First-principles data

| compound | space group | case | functional | calculated band gap E_g [eV] |
|---|---|---|---|---|
| monoclinic BaSrZr2As4O16 | C2/m, No. 12 | - | HSE06 hybrid DFT | 5.52 |
| monoclinic Hf2TaW6 | C2/m, No. 12 | - | HSE06 hybrid DFT | 0.00 |
| monoclinic K2Ga2As3 | P21/c, No. 14 | +2.25% uniaxial strain along [100], other dimensions held | r2SCAN meta-GGA | 1.49 |
| La4Y2Si3Se3 | C2/m | - | vdW-DF3-opt1 | 0.00 |